When an In atom (bonded to 5 O at 2.06 to 2.27 Å) in amorphous In2O3 (defect-free, quenched sample 3) is calculated with HSE06 on r²SCAN geometries (remark: such values missed their lab check, which had only other elements; a learned potential made the glass), the ¹¹⁵In NMR quadrupolar coupling parameter C_Q is -178 MHz.
When an In atom (bonded to 5 O; to 4 O without the defect; 3.46 Å from the defect) at interstitial H (charge -1; as H on metal; nearest metals In at 1.9 Å, In at 2.0 Å, In at 2.4 Å, Ga at 2.7 Å and Ga at 3.2 Å) in amorphous In-Ga oxide (In:Ga = 2:1) is calculated with LAK on r²SCAN geometries (remark: such values missed their lab check, which had only other elements; a learned potential made the glass; usually not the lowest form at this charge), the ¹¹⁵In NMR quadrupolar coupling parameter C_Q is -255 MHz.